Calculations on a Cl atom (in ClGa; bonded to Ga, and to Ti of the surface) of reacted GaCl3 (split into ClGa (on Ti) and 2 × Cl (on Ti)) on bare TiN(100) surface (adsorbed at an areal density of 0.86/nm²) with r²SCAN on r²SCAN+rVV10 geometries (remark: other products may be lower) yield an initial-state Bader charge of Cl (no core hole) of -0.70 e, a QTAIM charge of Cl in the presence of the core hole, including the hole's charge of -0.03 e and a gain in QTAIM electron population of the adsorbate due to the core hole (exaggerates the charge transfer) of 0.36.